Compound & Space group & System & Theory & Remark & Result \\
\hline
lanthanum ruthenium germanide LaRuGe & P4/nmm & (100) face, 17.2 Å film & r2SCAN+SOC & - & density of states within about 0.2 eV of the Fermi level 0.739 states/eV per atom \\
ZrPtPd2 & P4/mmm & Hf substituting for Zr, 1 in 8 & optB88-vdW & doubtful: the average over energy may be far from the value at the Fermi level itself, and can even change the other way & density of states within about 0.4 eV of the Fermi level 0.479 states/eV per atom \\